First-principles data

GaAs in F-43m, Bi on As's site at the As core of the 90° Shockley partial, Burgers vector 1/6⟨112⟩, line along ⟨110⟩, glide plane (111), core structure: glide set, with the double-period reconstruction, one defect per 16.0 Å of line; DFT (r2SCAN) (remark: not checked against measurements); core-site defect level (0/-2) above bulk Ev 0.65 eV; core-site defect level (-2/-3) above bulk Ev 0.66 eV